| compound | symmetry | theory | result |
|---|---|---|---|
| wadeite-type HfRb2Si3O9 | - | HSE06 | calculated bandgap 6.65 eV |
| HgCd3S4 | P-43m | the study of doping limits (r2SCAN+rVV10, against HSE06's band edges) | n-type doping limit (E_CBM − EF) -0.49 eV |
| NiTh | Cmcm | r2SCAN | bulk elastic modulus 82 GPa |
| (10-11) Y3Ge2 surface | R-3 | PBEsol | work function 3.31 eV |